Computed values

Crystal  Case  Theory  Remark  NQCC C_Q for ¹⁷O [MHz]
amorphous InGaZnO4 (cooled at 3 K/ps)  O atom (bonded to 1 Ga and 2 Zn at 1.87 to 2.03 Å), defect-free, quenched sample 4  HSE06 on r²SCAN geometries  such values missed their lab check; a learned potential made the glass  -1.44